Computed values

RPBE//rev-vdW-DF2 gives the elementary step CHNH* → HCN* + H* on the Si-terminated (011) surface of IrSi (axes b < a < c) an activation energy from the adsorbed reactant of 1.73 eV.

ωB97M-V//ωB97X-D3(BJ) gives gaseous HfF4(NCMe) (name: (acetonitrile)tetrafluorohafnium) a contribution of fluorine 2p atomic orbitals to the molecular orbital that loses an electron on vertical ionization of 66 %, a contribution of nitrogen 2p atomic orbitals to the molecular orbital that loses an electron on vertical ionization of 16 %, a contribution of carbon 2p atomic orbitals to the molecular orbital that loses an electron on vertical ionization of 13 % and an RMS radius of the orbital vacated by vertical ionization of 2.5 Å.

transition-state theory on optB88-vdW//r2SCAN+rVV10 predicts that the reaction C2H5O* + H2O → EtOH + OH* at a full inhibitor layer of ethanol (bound by EtOH + OH* → C2H5O* + H2O; 4.1 per nm²) on amorphous TiO2 surface bearing 4.1 OH groups per nm² (1.46 nm² cell, gas at 10 Pa) (remark: r2SCAN+rVV10 missed its lab check on layers' densities and losses; one patch of a glass that a learned potential made) has an Arrhenius Ea of the reaction from the adsorbed state at 250 °C of 0.75 eV, a base-10 logarithm of the unimolecular rate constant from the adsorbed state in s⁻¹ at 250 °C of 5.6, a decadic logarithm of the reverse reaction rate constant, k in s⁻¹, at 250 °C of 10.8, an Arrhenius activation energy of the gaseous product's desorption step, 250 °C of 0.63 eV, a lg(k_des/s⁻¹) for gaseous product desorption, T = 250 °C of 11.5 and a log10 of the reaction probability per impingement at T = 250 °C of -4.6.

r2SCAN meta-GGA predicts that a hydroxyl's O at interstitial H (charge -1; with two electrons trapped on metals) in amorphous form of InGaZnO4 (remark: such values missed their lab check; a learned potential made the glass; some sites may ionize in a larger cell; some sites aren't minima in HSE06; most sites include a lasting rearrangement of the glass; most sites are probably less stable than at charge +1) has a mean magnitude of the ¹⁷O quadrupolar coupling constant C_Q over the 7 sites coordinated by 1 Ga and 1 Zn of 5.48 MHz, a mean magnitude of the ¹⁷O quadrupolar coupling constant C_Q over the 3 sites coordinated by 1 Ga and 2 Zn of 5.59 MHz, a mean magnitude of the ¹⁷O quadrupolar coupling constant C_Q over the 5 sites coordinated by 2 In and 1 Zn of 5.28 MHz, a mean magnitude of the ¹⁷O quadrupolar coupling constant C_Q over the 11 sites coordinated by 1 In and 1 Ga of 6.09 MHz, a size of the quadrupole coupling C_Q of ¹⁷O (mean over the 5 sites where it's bonded to 1 In, 1 Ga and 1 Zn) of 5.46 MHz and a mean magnitude of the ¹⁷O quadrupolar coupling constant C_Q over the 3 sites coordinated by 1 In and 1 Zn of 6.37 MHz.

LAK on r2SCAN geometries predicts that an O atom (bonded to 1 Ga and 2 Zn; 3.99 Å from the defect) at interstitial H (charge +1; as a hydroxyl; nearest metals Ga at 2.3 Å, Ga at 2.5 Å, Zn at 2.6 Å, In at 2.7 Å and Zn at 3.2 Å) in amorphous InGaZnO_x (In/Ga/Zn molar ratio 2/2/1) (remark: such values missed their lab check; a learned potential made the glass) has a ¹⁷O C_Q of 4.74 MHz.

ωB97X-D3(BJ) gives gaseous RuF(CO)4 (name: tetracarbonylfluororuthenium) a θ_max(C–Ru–F) of 168 deg.

GGA-PBEsol predicts that interstitial C at the coincidence interface of B20 CoSi(001) with Ti(0001) (one solute atom per 1.15 nm², matched at 6:15 surface cells, rotated by 0°, Ti strained by 3.4% and -0.5%) (remark: not checked against measurements; an idealized interface, with no sites tried inside the Ti; the partner has distorted; the interface was relaxed in a higher electronic state) has an energy of the solute at its most stable segregation site minus that at an interstitial site in bulk CoSi of -5.41 eV.

optB88-vdW//rev-vdW-DF2 predicts that adsorbed SiHCl on Cu(111) (remark: the same calculation in rev-vdW-DF2 missed its lab check) has a formation energy referenced to gas-phase SiH4, HCl and H2 of -1.08 eV.

r2SCAN on r2SCAN+rVV10 geometries predicts that an N atom (in C7H12NOZr; bonded to 2 C and Zr) of the adsorbed product of the step O-Zr(C5H5)(NMe2)2* + H2O → O-Zr(C5H5)(NMe2)(OH)* + HNMe2 (earlier: ZrCp(NMe2)3 binds at O-H and loses NMe2 as HNMe2) on OH-terminated α-cristobalite SiO2(101) bearing 4.9 single Si–OH groups per square nanometer (coverage 0.61 per nm²) (remark: the product may have lower forms) has a Bader effective charge of nitrogen in the ground state of -1.32 e, a q_Bader(N) with the core hole (hole charge included) of -1.22 e and a Bader electron gain ΔN of the adsorbate in response to core ionization (overestimates the transferred charge) of 0.12.

harmonic transition-state theory on r2SCAN+rVV10//rev-vdW-DF2 predicts that the elementary step CHNH* → HCN* + H* at the Co/Si-terminated (110) surface of CoSi2 (remark: the same calculation in rev-vdW-DF2 missed its lab check on barriers) has a base-10 logarithm of the forward reaction rate constant in s⁻¹ at 200 °C of 0.6, a base-10 logarithm of the forward reaction rate constant in s⁻¹ at 300 °C of 2.9, a base-10 logarithm of the forward reaction rate constant in s⁻¹ at 400 °C of 4.4 and a lg(k_rev/s⁻¹) at 300 °C, site-normalised, unit coverages of 4.8.

r2SCAN meta-GGA predicts that an O atom (bonded to 3 In; 3.62 Å from the defect) at an O vacancy holding one H (charge -1; as H on metal; the missing O was bonded to 3 In; nearest metals In at 1.8 Å, In at 1.9 Å, In at 2.2 Å, In at 3.5 Å and In at 3.5 Å) in amorphous form of In2O3 (remark: not checked against measurements; a learned potential made the glass; it may ionize in a larger cell; metals trap two of the electrons, and in HSE06 such forms are almost never as stable as charge +1; without the cell's charged background, about 0.2 eV higher per unit of positive charge; with the core hole its sign may differ) has an initial-state chemical shift of the O 1s binding energy from its mean in the defect-free film of -0.07 eV and a change in the atom's initial-state O 1s binding energy on introducing the defect of 0.01 eV.

r2SCAN ΔSCF gives Bi on Si's site next to interstitial Cl in diamond cubic Si (space group Fd-3m) (charge 0, atom: Bi with 9 Si at 2.61 to 3.36 Å and 1 Cl at 2.71 Å, part of the defect) (remark: such values missed their lab check, which had only other elements; one k-point can split like atoms by about 0.3 eV; the frozen core may make Bi's shifts too large) a ΔEB(Bi 4f) relative to Bi_Si (q = +1) of -0.95 eV, an initial-state contribution to the Bi 4f core-level shift relative to substitutional Bi on the Si site in charge state +1 of -0.74 eV and a core-hole screening contribution to the Bi 4f binding-energy shift with respect to substitutional Bi_Si with charge +1 of -0.21 eV.

harmonic transition-state theory on rev-vdW-DF2 predicts that splitting of chemisorbed HCN into adsorbed CN and a hydrogen adatom on Si-terminated MoSi2(112) with the tetragonal structure (remark: this method missed its lab check on barriers) has a lg(k_rev/s⁻¹) at 300 °C, site-normalised, unit coverages of 2.3 and a log₁₀ of the surface reaction probability per collision from the gas phase at 300 °C of -0.5.

r2SCAN+rVV10 gives ferroelectric t-PbTiO3(001) (P4mm) between (001)-oriented platinum plates with no voltage across them (17 cation planes thick, ending in TiO2, at -1% biaxial strain, fcc Pt strained to fit the film, abrupt single-domain model, at the interface that the polarization points away from) (remark: not checked against measurements) an interplanar distance from the film's interfacial cation layer to the nearest electrode plane of 2.41 Å, a buckling Δz of the first electrode plane of 0.00 Å, a Bader charge per unit area of the electrode half nearer the interface of 1.93 e/nm², an avg. Bader charge, outermost film O of -1.08 e and a furthest extent of the film's oxygen beyond its last cation layer towards the electrode of 0.35 Å.

LDA on r2SCAN+rVV10 geometries gives a freestanding ZrO2 membrane with (011) faces and 8 cation layers, derived from the polar oIII polymorph (Pca2_1) (polar axis c, with 1 × (NH2⁻ added on the positive face and H⁺ added on the negative face) per 38 Å² cell) (remark: not checked against measurements; sensitive to the arrangement of H) a ΔE_vac (P+ surface minus P− surface) of 0.65 eV.

ωB97M-V//ωB97X-D3(BJ) gives the gas-phase dissociation Ti(tBu)Cl3⁻ → TiCl3⁻ + tBu (remark: not checked against measurements) a dissociation energy D_0 of 2.04 eV.